First-principles data

r²SCAN-D4//ωB97X-D3(BJ) run on gaseous RuMe3⁺, triplet, cation of: trimethylruthenium (remark: the singlet is spin-contaminated, so the true gap is probably about twice this) finished: electronic energy difference (singlet minus triplet) = 0.33 eV
PW6B95-D3(BJ)//ωB97X-D3(BJ) run on gas-phase conversion of Rh(acac) to RhH2(acac) by oxidative addition of H2, acac: acetylacetonate (remark: the same calculation in ωB97M-V missed its lab check on activation energies; a ground state's spin is unsure) finished: enthalpy of the transition state at 298 K relative to the separated reactants for step 2 of 2 on the triplet pathway = -18.6 kJ/mol
r²SCAN run on monoclinic HfO2 (space group P21/c), Ti on Hf's site next to interstitial H, charge +1 finished: O Bader charge (one atom, 4.0 Å from the defect center) = -1.29 e, O Bader charge (one atom, 5.2 Å from the defect center) = -1.35 e
HSE06+rVV10 on r²SCAN+rVV10 geometries run on one Bi atom on a freestanding ML h-BN membrane with a double-vacancy (DV) defect (remark: not checked against measurements; leaving the opening costs more) finished: permeation barrier across the sheet, referenced to the landing site = 2.57 eV
PBEsol on HSE06 geometries run on Si2N2O (disilicon dinitride oxide) (space group Cmc21), hydrogen interstitial defect, charge 0, spin 1/2, about Cs symmetry, nucleus: N with 3 Si at 1.72 to 1.73 Å, 2.55 Å from the atom with the most spin, mean of 2 alike (remark: this charge is never the stable one) finished: ¹⁴N Fermi contact hyperfine constant = 5.73 MHz, axial part b of the ¹⁴N hyperfine interaction (A∥ = a_iso + 2b) = 2.04 MHz, ¹⁴N quadrupole coupling constant e²qQ/h = -2.05 MHz, ∫(ρ↑ − ρ↓) dV over the atom's Voronoi cell = 0.035 electrons
scalar-relativistic Hartree-Fock run on free pair of neutral sulfur and rubidium atoms, lowest-energy state found, classical scattering from the repulsive branch, as a function of c.m. collision energy (remark: not checked against measurements) finished: transport cross section at 100 eV = 4.14 Å², transport cross section at 300 eV = 2.41 Å², transport cross section at 1000 eV = 1.13 Å², transport cross section at 3000 eV = 0.535 Å²
optB88-vdW//rev-vdW-DF2 run on the reaction NiCp2* + H* → Ni(Cp)* + CpH* on Ni/Si-terminated NiSi(111) (remark: this method puts whole depositions too far uphill) finished: reaction energy with each species adsorbed separately = -2.20 eV
transition-state theory on optB88-vdW//r²SCAN+rVV10 (no better than guessing on published processes) run on bare Ru(0001) versus methylated amorphous SiO2 (a model of SiOCH), with 2.8 Si-CH3 and 1.4 OH per nm², initial uptake of bis(ethylcyclopentadienyl)ruthenium after the inhibitor pentanenitrile (100 Pa; a layer with a one-molecule gap in each cell wherever it stays), precursor supplied at 10 Pa (remark: r2SCAN+rVV10 missed its lab check on sticking probabilities; first steps on ideal surfaces, not a film's selectivity; one patch of a glass that a learned potential made; the slab may have a lower form; this approach missed its lab check on selectivity; uptake on Ru(0001) is rough; uptake on SiOCH may be too high) finished: log10 of the Ru(0001)/SiOCH uptake rate ratio at 350 °C = 12.4
r²SCAN run on self-trapped holes (a peroxide at charge +2) in amorphous InGaZnO4 of low density (5.53 g/cm³), charge +2, as a peroxide ion, with O bonded to Zn at 1.99 Å, Ga at 2.16 Å, In at 2.37 Å, and O bonded to Ga at 1.89 Å, Zn at 2.05 Å (remark: a learned potential made the glass; the holes would rather be in the valence band) finished: oxygen–oxygen bond length = 1.527 Å, ω_max of the defect (harmonic, host fixed) = 809 cm-1, average Bader charge of those O atoms = -0.71 e
HSE06-D3(BJ)//r²SCAN+rVV10 run on Si(100)-(2×1), with one H on each dimer atom, etch step (*O)2(*SiH)SiF + HF(g) + H2O(g) → (*O)(*SiH)SiF2 + *OH + H2O(g) (HF breaking the Si-O back bond, with H2O as the proton's relay; O inserted in two of its back bonds), 1.18 nm² cell (remark: r2SCAN+rVV10 missed its lab check on barriers) finished: barrier height ΔE‡ above the adsorbed pre-reaction complex = 0.82 eV, transition-state energy relative to the separated reactants = 0.02 eV, reverse barrier height measured from the adsorbed product state = 0.74 eV
PBEsol on r²SCAN+rVV10 geometries run on isolated slab of 6 cation layers cleaved from bulk rutile TiO2 (P42/mnm) along the (101) plane, 2×1 slab model with a 50 Å² cross section, 3 H2O added to each of its two faces (remark: not checked against measurements; these methods wrongly put other TiO2 phases below rutile) finished: total energy referenced to the bulk P42/mnm rutile phase and isolated H2O molecules (T = 0 K) = -31.0 meV per cation
HSE06 on r²SCAN geometries run on amorphous In-Ga-Zn oxide (In:Ga:Zn = 10:1:1), In atom (neighbours O at 2.12, 2.18, 2.19, 2.19 and 2.44 Å; H at 1.78 Å; nearest metal Ga at 3.19 Å; 1.78 Å from the defect) at interstitial H (charge -1; as H on metal; nearest metals In at 1.8 Å, In at 2.0 Å, Ga at 3.2 Å, In at 3.3 Å and Zn at 3.5 Å) (remark: such values missed their lab check, which had only other elements; a learned potential made the glass; usually not the lowest form at this charge) finished: ¹¹⁵In quadrupole coupling C_Q (eQV_zz/h) = -229 MHz, quadrupolar asymmetry parameter ηQ = 0.67
PBEsol run on Rb5Cd2Tl11 (space group Amm2), relaxed using the r2SCAN functional, a the shortest axis and b the longest finished: average Fermi velocity = 6.00 ×10⁵ m/s
ωB97M-V//r²SCAN+rVV10 run on amorphous SiO2 with 4.1 OH per nm², reaction Ru(chd)(CO)3 → Ru(chd)(CO)2* + CO (Ru(chd)(CO)3 = tricarbonyl(1,3-cyclohexadiene)ruthenium) at a full inhibitor layer of trimethoxy(propyl)silane (bound by Si(nPr)(OMe)3 + H* → SiC5H13O2* + CH4O; 2.8 per nm²), less one molecule per cell,, 1.45 nm² cell (remark: not checked against measurements; one patch of a glass that a learned potential made; the separated products may be too high; the slab has a lower form) finished: reaction energy from the separated reactants to the separated products = 0.49 eV
HSE06-D3(BJ)//r²SCAN+rVV10 run on hydroxylated monoclinic ZrO2(-111), with 4.5 bridging OH per nm², carrying the product of O-H* + RuCp2 → O-Ru(C5H5)* + CpH, H2 adsorbed, 1.33 nm² surface unit cell (remark: not checked against measurements; the precursor's own reaction is doubtful) finished: adsorption energy of the intact molecule, negative when bound = -0.10 eV
HSE06 on r²SCAN+rVV10 geometries run on GaN, layered hexagonal, buckling suppressed by constraint, La dopant on 8.33% of cation sites, in-plane lattice fixed to that of wurtzite (0001) at +2% biaxial strain, one Ga44La4N48 special quasirandom structure (remark: this method missed its lab check) finished: calculated energy band gap (counting any defect levels) = 2.68 eV